Simulation summary

crystal; space group; functional; bulk modulus [GPa]
MgGaAlSi10O24; P1; DFT (PBEsol); 50
KTlGa2S4; C2/c; r2SCAN+rVV10; 37
intermetallic YHfSn; P4/nmm; r2SCAN meta-GGA; 82
chalcopyrite CuBTe2; -; r2SCAN+rVV10; 79
MgGa3GeP5; I-42d; r2SCAN meta-GGA; 81
magnesium pyrovanadate (Mg2V2O7); P21/c; r2SCAN meta-GGA; 80
LaPtThN3 (lanthanum platinum thorium nitride); P-1; r2SCAN meta-GGA; 158
Zr6GeSi; P-4; r2SCAN meta-GGA; 116
Pd4PtIn2Al; Pbam; r2SCAN+rVV10; 170
Ni3InAs (nickel indium arsenide); Pbcm; r2SCAN meta-GGA; 152
intermetallic K2BaAu4; Pmma; r2SCAN meta-GGA; 26
Rh2W3O12 (rhodium tungsten oxide); Pbcn; r2SCAN+U; 43
intermetallic LiNiSn; Pmmn; r2SCAN meta-GGA; 84
β-gallium germanium telluride; -; r2SCAN+D4; 31
NiZnSi (nickel zinc silicide); F-43m; r2SCAN meta-GGA; 142
Pd2AuPb; P4/mmm; r2SCAN meta-GGA; 127
Sr3LaCu2O8 (strontium lanthanum copper oxide); Amm2; r2SCAN meta-GGA; 134
Hf3Re3N (hafnium rhenium nitride); Fd-3m; r2SCAN meta-GGA; 247
CaPbBi2Mn4Al2O16; Pm; r2SCAN+U+rVV10; 129
HfZr3Sn4O12 (hafnium zirconium tin oxide); Pc; r2SCAN meta-GGA; 41
BaMn4FeGaAs2; P4/mmm; r2SCAN meta-GGA; 68
Mn2InN; P63/mmc; DFT (PBEsol); 164
NiTi3O8; Cmmm; r2SCAN+U; 234
Na2MoTe4O12; C2/c; r2SCAN meta-GGA; 36